Simulation summary

| formula | space group | functional | result |
|---|---|---|---|
| GaMo3S6 | Imm2, orthorhombic | r2SCAN meta-GGA | nearest neighbours (Ga–S) 2.17 Å; nearest neighbours (Mo–S) 2.28 Å |
| CsMg4Mn6O15 | Im-3m | r2SCAN+U | nearest neighbours (Mn–O) 1.92 Å; nearest neighbours (Mg–O) 2.09 Å; nearest neighbours (Cs–O) 3.18 Å |
| Sr3Pd3Ga2 | Pnma, orthorhombic | r2SCAN meta-GGA | nearest neighbours (Pd–Ga) 2.51 Å; nearest neighbours (Sr–Pd) 3.02 Å |
| CdAl2Br6Cl2 | P-3, trigonal | r2SCAN+rVV10 | nearest neighbours (Al–Cl) 2.09 Å; nearest neighbours (Al–Br) 2.34 Å; nearest neighbours (Cd–Br) 2.78 Å |